DFT results

Formula & Symmetry & Theory & Speed of sound (longitudinal, polycrystalline) [km s⁻¹] & Transverse acoustic velocity v$_T$ in polycrystalline form [km s⁻¹] & θ$_D$^el [K] \\
\hline
Mo1 V2 & Fd$\bar{3}$m & PET-OMAD-S (machine-learned potential) & 6.168 & 2.908 & 406.5 \\